Within DFT (r2SCAN), La2NiIr [P21/m, #11] (remark: metallic, and in good metals electrons carry most of the heat) is found to have a Pugh's ductility index (B/G) of 3.45, a speed of longitudinal sound waves of 3.26 km s⁻¹, a transverse wave speed cT of 1.49 km s⁻¹, an average speed of sound of 1.68 km s⁻¹, a TD of 175 K and an amorphous limit of the lattice thermal conductivity of 0.42 W m⁻¹ K⁻¹.